First-principles data

Hf6CoAl2 (P-62m, #189) / r2SCAN / ⟨V_Bader⟩(Hf) 18.1 Å³ / ⟨V_Bader⟩(Co) 20.3 Å³ / ⟨V_Bader⟩(Al) 22.8 Å³
V2CrPtN (P4/mmm, #123) / r2SCAN / ⟨V_Bader⟩(V) 9.4 Å³ / ⟨V_Bader⟩(Cr) 9.9 Å³ / ⟨V_Bader⟩(Pt) 23.1 Å³ / ⟨V_Bader⟩(N) 9.3 Å³
Cs2AgTaS4 (Fddd, #70) / r2SCAN+rVV10 / ⟨V_Bader⟩(Cs) 38.7 Å³ / ⟨V_Bader⟩(Ag) 22.1 Å³ / ⟨V_Bader⟩(Ta) 14.1 Å³ / ⟨V_Bader⟩(S) 34.9 Å³
Ti3Pd3GeSi2 (P-62m, #189) / r2SCAN / ⟨V_Bader⟩(Ti) 10.5 Å³ / ⟨V_Bader⟩(Pd) 18.6 Å³ / ⟨V_Bader⟩(Ge) 15.3 Å³ / ⟨V_Bader⟩(Si) 16.6 Å³
LaAuZn3 (I4mm) / r2SCAN / ⟨V_Bader⟩(La) 22.7 Å³ / ⟨V_Bader⟩(Au) 26.4 Å³ / ⟨V_Bader⟩(Zn) 17.1 Å³
Sr3MgH8 (P63mc) / r2SCAN / ⟨V_Bader⟩(Sr) 18.4 Å³ / ⟨V_Bader⟩(Mg) 5.9 Å³ / ⟨V_Bader⟩(H) 11.5 Å³
lithium tellurite (C2/c, #15) / r2SCAN+rVV10 / ⟨V_Bader⟩(Li) 3.0 Å³ / ⟨V_Bader⟩(Te) 20.2 Å³ / ⟨V_Bader⟩(O) 17.6 Å³
cubic Cr3B7O13Cl boracite / r2SCAN+U / ⟨V_Bader⟩(Cr) 11.6 Å³ / ⟨V_Bader⟩(B) 1.1 Å³ / ⟨V_Bader⟩(O) 11.6 Å³ / ⟨V_Bader⟩(Cl) 28.8 Å³
Y7CoCl12 (R-3, #148) / r2SCAN+rVV10 / ⟨V_Bader⟩(Y) 15.8 Å³ / ⟨V_Bader⟩(Co) 31.0 Å³ / ⟨V_Bader⟩(Cl) 32.8 Å³
beta-tin difluoride (P212121, #19) / r2SCAN / ⟨V_Bader⟩(Sn) 23.6 Å³ / ⟨V_Bader⟩(F) 15.6 Å³
LaBi4Fe5O15 (P1, #1) / r2SCAN+U / ⟨V_Bader⟩(La) 17.9 Å³ / ⟨V_Bader⟩(Bi) 17.6 Å³ / ⟨V_Bader⟩(Fe) 7.6 Å³ / ⟨V_Bader⟩(O) 12.3 Å³
ordered La3Mg0.5Zn0.5 (I4/mmm, #139) / r2SCAN / ⟨V_Bader⟩(La) 35.3 Å³ / ⟨V_Bader⟩(Mg) 26.6 Å³ / ⟨V_Bader⟩(Zn) 31.9 Å³
CmH2Cl (P-3m1, #164) / r2SCAN+rVV10 / ⟨V_Bader⟩(Cm) 17.9 Å³ / ⟨V_Bader⟩(H) 7.3 Å³ / ⟨V_Bader⟩(Cl) 28.7 Å³
Sc2Mg (I4/mmm) / r2SCAN / ⟨V_Bader⟩(Sc) 20.4 Å³ / ⟨V_Bader⟩(Mg) 27.7 Å³
La2Ag3Ga4Al (P-4m2, #115) / r2SCAN / ⟨V_Bader⟩(La) 23.3 Å³ / ⟨V_Bader⟩(Ag) 22.4 Å³ / ⟨V_Bader⟩(Ga) 20.3 Å³ / ⟨V_Bader⟩(Al) 14.2 Å³
ordered Hf0.5Ti0.5Ga (I41md, #109) / r2SCAN / ⟨V_Bader⟩(Hf) 15.8 Å³ / ⟨V_Bader⟩(Ti) 12.4 Å³ / ⟨V_Bader⟩(Ga) 20.9 Å³
La3CuO6 (Cmc21, #36) / r2SCAN / ⟨V_Bader⟩(La) 18.8 Å³ / ⟨V_Bader⟩(Cu) 11.3 Å³ / ⟨V_Bader⟩(O) 15.1 Å³
La3HfSb5 (P63/mcm, #193) / r2SCAN+rVV10 / ⟨V_Bader⟩(La) 22.9 Å³ / ⟨V_Bader⟩(Hf) 16.0 Å³ / ⟨V_Bader⟩(Sb) 34.0 Å³
Li4Zn2F9 (P-3c1) / r2SCAN / ⟨V_Bader⟩(Li) 2.9 Å³ / ⟨V_Bader⟩(Zn) 8.1 Å³ / ⟨V_Bader⟩(F) 13.3 Å³
ordered W0.5Mo0.5Te1.5Se0.5 (P3m1, #156) / r2SCAN+rVV10 / ⟨V_Bader⟩(W) 16.5 Å³ / ⟨V_Bader⟩(Mo) 15.3 Å³ / ⟨V_Bader⟩(Te) 29.4 Å³ / ⟨V_Bader⟩(Se) 26.0 Å³
Cs2PdTeS (Imm2, #44) / r2SCAN+rVV10 / ⟨V_Bader⟩(Cs) 36.8 Å³ / ⟨V_Bader⟩(Pd) 23.4 Å³ / ⟨V_Bader⟩(Te) 39.4 Å³ / ⟨V_Bader⟩(S) 29.8 Å³
Tl2U3S8 (C2/m) / r2SCAN+rVV10 / ⟨V_Bader⟩(Tl) 32.3 Å³ / ⟨V_Bader⟩(U) 19.1 Å³ / ⟨V_Bader⟩(S) 32.2 Å³
EuIrIn4 (Pmma, #51) / r2SCAN / ⟨V_Bader⟩(Eu) 21.8 Å³ / ⟨V_Bader⟩(Ir) 24.6 Å³ / ⟨V_Bader⟩(In) 23.7 Å³
Y2CuAuSn2 (Pm, #6) / r2SCAN / ⟨V_Bader⟩(Y) 16.3 Å³ / ⟨V_Bader⟩(Cu) 19.8 Å³ / ⟨V_Bader⟩(Au) 28.7 Å³ / ⟨V_Bader⟩(Sn) 30.8 Å³
Sr2Ge2Si (C2/m) / r2SCAN / ⟨V_Bader⟩(Sr) 20.6 Å³ / ⟨V_Bader⟩(Ge) 31.0 Å³ / ⟨V_Bader⟩(Si) 27.5 Å³
TiRhP (Pnma) / r2SCAN / ⟨V_Bader⟩(Ti) 9.7 Å³ / ⟨V_Bader⟩(Rh) 15.8 Å³ / ⟨V_Bader⟩(P) 15.5 Å³
Eu3Zn2Sb3O14 (R-3m) / r2SCAN / ⟨V_Bader⟩(Eu) 15.0 Å³ / ⟨V_Bader⟩(Zn) 9.8 Å³ / ⟨V_Bader⟩(Sb) 8.8 Å³ / ⟨V_Bader⟩(O) 13.1 Å³
Mg2Zn11 (Pm-3) / r2SCAN / ⟨V_Bader⟩(Mg) 6.5 Å³ / ⟨V_Bader⟩(Zn) 16.8 Å³
Ti3TaO8 (P2) / r2SCAN+U / ⟨V_Bader⟩(Ti) 7.3 Å³ / ⟨V_Bader⟩(Ta) 9.0 Å³ / ⟨V_Bader⟩(O) 12.3 Å³
HfTiMoRh (P4mm, #99) / r2SCAN / ⟨V_Bader⟩(Hf) 13.7 Å³ / ⟨V_Bader⟩(Ti) 10.3 Å³ / ⟨V_Bader⟩(Mo) 20.5 Å³ / ⟨V_Bader⟩(Rh) 21.1 Å³
Y2Au3Si (Pmm2, #25) / r2SCAN / ⟨V_Bader⟩(Y) 15.0 Å³ / ⟨V_Bader⟩(Au) 25.5 Å³ / ⟨V_Bader⟩(Si) 18.9 Å³
ytterbium(III) fluoride (Pnma, #62) / r2SCAN / ⟨V_Bader⟩(Yb) 11.3 Å³ / ⟨V_Bader⟩(F) 12.0 Å³